Computed values

crystal & space group & system & observed & theory & remark & result \\
\hline
HgLi$_{2}$GeO$_{4}$ & I$\bar{4}$2m & - & - & ensemble Monte Carlo (on r²SCAN's valleys corrected by HSE06) & - & mean velocity of electrons over their first 50 nm at 100 kV/cm and 600 K 0.40 10⁷ cm/s; drift velocity of electrons at 100 kV/cm and 600 K 0.41 10⁷ cm/s \\
TmMg3Au2 & P-62m & (10-12) surface & - & r2SCAN meta-GGA & - & surface energy 1.1 J/m2 \\
MgCu$_{2}$SiTe$_{4}$ & I$\bar{4}$2m & - & - & at 0 K, r²SCAN+rVV10 & - & largest clamped Pockels coefficient r 5.83 pm/V; largest clamped n³r 163.9 pm/V; clamped n³r over the permittivity along the field in the best direction 15.36 pm/V \\
MgSiSbP & I212121 & - & - & r2SCAN meta-GGA & - & lattice thermal conductivity along a at 300 K by the Boltzmann equation in r2SCAN 9.77 W/(m K); lattice thermal conductivity along b at 300 K by the Boltzmann equation in r2SCAN 11.12 W/(m K); lattice thermal conductivity along c at 300 K by the Boltzmann equation in r2SCAN 8.75 W/(m K); free path beyond which half of the heat is carried at 300 K by the Boltzmann equation in r2SCAN 171.0 nm; mean lattice thermal conductivity with one isotope of each element at 300 K by the Boltzmann equation in r2SCAN 10.03 W/(m K); share of the heat-carrying phonons' scattering that is by four-phonon collisions at 300 K by the Boltzmann equation in r2SCAN 7.9 % \\
Fe7O4(PO4)4 & P-1 & - & - & r²SCAN+U & - & shear modulus 64 GPa; Young's modulus 168 GPa \\
filled skutterudite SrFe$_{4}$Sb$_{12}$ & - & - & - & r2SCAN meta-GGA & - & largest atomic moment 1.46 μB; magnetisation 0.00 T; size of the spin polarisation at Fermi level 0.00 %; lead of parallel spins over the best other order -45 meV per magnetic atom \\
Sr$_{6}$HfO$_{8}$ & Fm$\bar{3}$m & - & - & HSE06 with independent particles & - & Abbe number on HSE06's bands 40.9; electronic permittivity by independent particles on HSE06's bands 3.15; absorption coefficient at 193 nm on HSE06's bands 29.40 per μm \\
Rh3Te2 & Cmcm & - & - & r2SCAN meta-GGA & - & bulk modulus 162 GPa \\
Na$_{3}$GeTe$_{3}$ & P2$_{1}$/c & - & Na3GeTe3 (monoclinic): density = 3.91 g/cm³ (X-ray density) & HSE06 hybrid DFT & - & calculated least direct gap 2.15 eV; calculated band gap with spin-orbit coupling 2.05 eV; density 3.85 g/cm³; energy above competing phases 6 meV/atom \\
Zn$_{2}$SiTe$_{4}$ & I$\bar{4}$ & temperature: 300, grain: 20 & - & Boltzmann equation in r²SCAN & - & mean lattice thermal conductivity at 300 K by the Boltzmann equation in r2SCAN 5.35 W/(m K); lattice thermal conductivity in its worst direction at 300 K by the Boltzmann equation in r2SCAN 4.16 W/(m K); ratio of the best direction's lattice thermal conductivity to the worst's at 300 K by the Boltzmann equation in r2SCAN 1.43; mean width of the phonons, as a share of their frequency, at 300 K by the Boltzmann equation in r2SCAN 0.83 %; share of the lattice thermal conductivity that is tunnelling between modes at 300 K by the Boltzmann equation in r2SCAN 0.83 %; mean lattice thermal conductivity in r2SCAN at 300 K in grains of 20 nm 1.51 W/(m K) \\
Ti$_{6}$Al$_{2}$H & Fm$\bar{3}$m & - & - & r2SCAN meta-GGA & - & volume 15 Å³/atom \\
sulvanite Cu3NbSe4 & P-43m & (100) surface & - & r²SCAN+rVV10 & may be polar & surface energy 0.8 J/m2 \\
Ni14AlSi & P4/mmm & - & - & r2SCAN meta-GGA & - & largest atomic moment 0.89 μB; magnetisation 0.54 T; size of the spin polarisation at Fermi level 74 %; lead of parallel spins over the best other order 54 meV per magnetic atom \\
Sc2GaP & Cmcm & (101) surface & - & r²SCAN+rVV10 & - & work function 4.0 eV \\
TiNb5 & Cmmm & - & - & r2SCAN meta-GGA & - & ratio of the second-greatest to the greatest of the three principal plasma energies 0.83; share of sunlight that a flat surface absorbs 31 %; transmittance of daylight through a film 200 nm thick 0.00 %; plasmonic quality −ε1/ε2 at 555 nm 0.01; reflectance at 555 nm 52 %; contrast of the reflectance between polarisations at 555 nm 1 points \\
Sr$_{3}$Hg$_{2}$ & P4/mbm & (201) facet & - & r2SCAN meta-GGA & - & surface energy 0.5 J/m2 \\
Y$_{5}$Si$_{2}$Sb$_{2}$ & Cmce & - & - & r2SCAN meta-GGA & - & root-mean-square Fermi velocity 2.33 10⁵ m/s; plasma frequency along a 1.43 eV; plasma frequency along b 2.20 eV; plasma frequency along c 2.09 eV \\
TlSc$_{4}$Se$_{3}$ & P6$_{3}$/mmc & - & - & GGA-PBEsol & - & density 6.19 g/cm³; energy above competing phases 26 meV/atom; states at Fermi level 0.61 per eV per atom \\
Ti$_{8}$C$_{3}$N$_{4}$ & P4$_{3}$32 & - & - & r²SCAN+rVV10 & - & formation energy -1.6 eV/atom \\
Mg$_{2}$PtSi$_{2}$ & C2/m & - & - & r2SCAN meta-GGA & - & magnetic moment 0.0 μB/atom \\
Y$_{2}$GeBr$_{2}$ & R$\bar{3}$m & - & - & r²SCAN with spin-orbit coupling & - & inversion energy by r2SCAN (negative if inverted) 0.81 eV \\
ZnO & P6$_{3}$mc & temperature: 300, grain: 20 & ZnO (hexagonal, P63mc): thermal conductivity = 54 W/(m K) (300 K, mean over crystal axes) & Boltzmann equation in PET-MAD, on a structure that the potential relaxed and DFT didn't & - & mean lattice thermal conductivity at 300 K by the Boltzmann equation in a learned potential 53.75 W/(m K); lattice thermal conductivity in its best direction at 300 K by the Boltzmann equation in a learned potential 62.43 W/(m K); lattice thermal conductivity in its worst direction at 300 K by the Boltzmann equation in a learned potential 49.41 W/(m K); ratio of the best direction's lattice thermal conductivity to the worst's at 300 K by the Boltzmann equation in a learned potential 1.26; mean lattice thermal conductivity with one isotope of each element at 300 K by the Boltzmann equation in a learned potential 60.30 W/(m K); mean width of the phonons, as a share of their frequency, at 300 K by the Boltzmann equation in a learned potential 0.70 % \\
HgBeS2 & I-42d & - & - & HSE06 hybrid DFT & - & lattice thermal conductivity in its best direction at 300 K by the Boltzmann equation in HSE06 2.79 W/(m K) \\
defect chalcopyrite CdGa$_{2}$S$_{4}$ & - & - & density = 3.97 g/cm³ (defect chalcopyrite, 298 K) & r2SCAN meta-GGA & - & density 3.95 g/cm³; energy above competing phases -30 meV/atom; cohesive energy 3.50 eV/atom \\